Simulation summary

compound; system; theory; remark; result
Ti-doped monoclinic Hf0.5Zr0.5O2 (P21/c) with 9.38% of cation sites substituted; no applied stress, one SQS realization with cell contents Zr15Hf14Ti3O64; PBEsol; -; "mean static dielectric constant at fixed strain 21.0; minimum principal static dielectric constant (clamped, constant strain) 16.7; intermediate principal value of the clamped static dielectric tensor 21.9; largest principal low-frequency dielectric constant, clamped (fixed strain) 24.4"
Ge-substituted anatase TiO2 (6 Ge on Ti sites per 8 formula units); one special quasirandom structure, unstressed, C2/m, a ≤ b in the ideal anatase setting, single-domain constant-strain response at 0 K; r²SCAN+rVV10 with PBEsol's Born charges and ε∞; this method missed its lab check; "directionally averaged static relative permittivity ε_r 14.2; static relative permittivity along the a axis 15.1; total (electronic + ionic) dielectric constant along b 16.4; ε_c(0) 11.0"
t-phase HfO2 (space group P42/nmc) with 12.5 cation% Ce; on a (111) polar-phase template at 0% epitaxial strain, in its own energetically favored orientation, one Hf28Ce4O64 quasirandom configuration; r2SCAN; "the same calculation in r2SCAN+rVV10 missed its lab check; the tetragonal cell is distorted, and is tetragonal only on average"; "mean static dielectric constant at fixed strain 27.7; strain-clamped static relative permittivity normal to the film, c axis at about 55° to the normal 27.6; minimum principal static dielectric constant (clamped, constant strain) 24.4; intermediate principal value of the clamped static dielectric tensor 27.0; largest principal low-frequency dielectric constant, clamped (fixed strain) 31.6"
anatase TiO2 with 1 Al for Ti and 1 Cl for O in 16 formula units; lowest arrangement found, stress-free, space group P1, the ideal anatase cell's axes a ≤ b, single domain at 0 K and fixed strain; LDA; "the same calculation in r2SCAN+rVV10 missed its lab check; the cell is polar, so this may be a frozen ferroelectric's response"; "directionally averaged static relative permittivity ε_r 47.8; static relative permittivity along the a axis 44.5; total (electronic + ionic) dielectric constant along b 72.7; ε_c(0) 26.1"
polar orthorhombic (Pca21) ZrO2 with Sc on 6.25% of the cation sites and compensating vacancies on 1.56% of the O sites; (001) film, in-plane biaxial strain +3%, a single quasi-random Zr30Sc2O63 configuration; r²SCAN+rVV10; not checked against measurements; "mean static dielectric constant at fixed strain 28.7; κ along the surface normal of the film (static, fixed strain) 30.3; average ion-clamped dielectric constant ε_∞ 4.98; low-frequency dielectric constant along [100], the long axis, at constant strain 22.3; low-frequency dielectric constant along [010], clamped cell 33.5; ε_c at fixed strain (static, polar axis) 30.3"
O-deficient, Sr-doped monoclinic HfO2 (P21/c), 3.12% of cation sites holding Sr and 1.56% of O sites empty for charge neutrality; on a (001) polar-phase template at +1% epitaxial strain, in its own energetically favored orientation, one Hf31SrO63 quasirandom configuration; r²SCAN+rVV10; not checked against measurements; "mean static dielectric constant at fixed strain 18.0; out-of-plane static dielectric constant (constant strain, long axis parallel to the film normal, twofold axis perpendicular to it) 15.2; average ion-clamped dielectric constant ε_∞ 4.55; minimum principal static dielectric constant (clamped, constant strain) 14.9; intermediate principal value of the clamped static dielectric tensor 19.4; largest principal low-frequency dielectric constant, clamped (fixed strain) 19.8"
tetragonal (P42/nmc) HfO2 with Y on 12.5% of the cation sites and F on 6.25% of the anion sites; stress-free, one quasi-random Hf28Y4O60F4 cell; HSE06; "the same calculation in r2SCAN+rVV10 missed its lab check; the tetragonal cell is distorted, and is tetragonal only on average; linear only in small fields"; "mean static dielectric constant at fixed strain 42.9; minimum principal static dielectric constant (clamped, constant strain) 21.4; intermediate principal value of the clamped static dielectric tensor 28.5; largest principal low-frequency dielectric constant, clamped (fixed strain) 78.7"
t-phase HfO2 (space group P42/nmc) with 9.38 cation% Si; no applied stress, one SQS realization with cell contents Hf29Si3O64; PBEsol; "the same calculation in r2SCAN+rVV10 missed its lab check; the tetragonal cell is distorted, and is tetragonal only on average"; "mean static dielectric constant at fixed strain 31.8; minimum principal static dielectric constant (clamped, constant strain) 18.8; intermediate principal value of the clamped static dielectric tensor 35.7; largest principal low-frequency dielectric constant, clamped (fixed strain) 40.7"
polar orthorhombic (Pca21) Hf0.5Zr0.5O2 with La on 6.25% of the cation sites and compensating vacancies on 1.56% of the O sites; (111) film, in-plane biaxial strain +2%, a single quasi-random Hf15Zr15La2O63 configuration; r²SCAN+rVV10; not checked against measurements; "mean static dielectric constant at fixed strain 27.9; κ along the surface normal of the film (static, fixed strain) 26.2; average ion-clamped dielectric constant ε_∞ 4.85; low-frequency dielectric constant along [100], the long axis, at constant strain 22.5; low-frequency dielectric constant along [010], clamped cell 28.0; ε_c at fixed strain (static, polar axis) 33.3"
tetragonal (P42/nmc) phase of ZrO2 doped with Ba on 3.12% of cation sites, with 1.56% of the O sites vacant for charge compensation; on a (111) polar-phase template at 0% epitaxial strain, in its own energetically favored orientation, one Zr31BaO63 quasirandom configuration; r²SCAN+rVV10; "this method missed its lab check; linear only in small fields"; "mean static dielectric constant at fixed strain 53.9; strain-clamped static relative permittivity normal to the film, c axis at about 55° to the normal 52.5; minimum principal static dielectric constant (clamped, constant strain) 21.1; intermediate principal value of the clamped static dielectric tensor 63.3; largest principal low-frequency dielectric constant, clamped (fixed strain) 77.3"
monoclinic (P21/c) Hf0.5Zr0.5O2 with Nd on 18.8% of the cation sites and compensating vacancies on 4.69% of the O sites; stress-free, one quasi-random Hf13Zr13Nd6O61 cell; r²SCAN+rVV10; a more distorted form of the stress-free monoclinic phase is lower; "mean static dielectric constant at fixed strain 18.9; minimum principal static dielectric constant (clamped, constant strain) 16.7; intermediate principal value of the clamped static dielectric tensor 19.4; largest principal low-frequency dielectric constant, clamped (fixed strain) 20.7"
monoclinic P21/c HfO2 co-doped with Y (6.25%) and Nb (6.25%) on the cation sublattice; no applied stress, one SQS realization with cell contents Hf28Y2Nb2O64; r²SCAN+rVV10; -; "mean static dielectric constant at fixed strain 18.3; minimum principal static dielectric constant (clamped, constant strain) 14.8; intermediate principal value of the clamped static dielectric tensor 19.3; largest principal low-frequency dielectric constant, clamped (fixed strain) 20.9"
tetragonal (P42/nmc) ZrO2 with Mg on 3.12% of the cation sites and compensating vacancies on 1.56% of the O sites; clamped to the polar phase's (111) plane at 0% biaxial strain, in its own lowest orientation, one quasi-random Zr31MgO63 cell; r²SCAN+rVV10; this method missed its lab check; "mean static dielectric constant at fixed strain 46.3; strain-clamped static relative permittivity normal to the film, c axis at about 55° to the normal 45.5; minimum principal static dielectric constant (clamped, constant strain) 19.1; intermediate principal value of the clamped static dielectric tensor 58.9; largest principal low-frequency dielectric constant, clamped (fixed strain) 60.9"
vacancy-compensated HfO2:Y (space group Pca21, 6.25 at.% Y on a cation basis, 1.56% of O sites empty, dopants filling neighboring cation planes ⊥ c in turn); no applied stress or strain, modeled with a Hf30Y2O63 cell; LDA; -; "mean static dielectric constant at fixed strain 21.4; low-frequency dielectric constant along [100], the long axis, at constant strain 19.2; low-frequency dielectric constant along [010], clamped cell 22.9; ε_c at fixed strain (static, polar axis) 22.1"
rutile TiO2 with 1 Be for Ti and 2 interstitial H in 8 formula units; lowest arrangement found, stress-free, space group P1, the ideal rutile cell's axes a ≤ b, single domain at 0 K and fixed strain; r²SCAN+rVV10 with PBEsol's Born charges and ε∞; "this method missed its lab check; the rutile cell is partly reconstructed; the cell is polar, so this may be a frozen ferroelectric's response; undoped rutile TiO2 comes out much too soft"; "directionally averaged static relative permittivity ε_r 53.4; static relative permittivity along the a axis 47.7; total (electronic + ionic) dielectric constant along b 63.5; ε_c(0) 48.9"
ZrO2 (Pca2₁) doped with Sn at 12.5% of the cation sublattice; no applied stress, one SQS realization with cell contents Zr28Sn4O64; PBEsol; -; "mean static dielectric constant at fixed strain 26.4; low-frequency dielectric constant along [100], the long axis, at constant strain 21.4; low-frequency dielectric constant along [010], clamped cell 28.2; ε_c at fixed strain (static, polar axis) 29.6"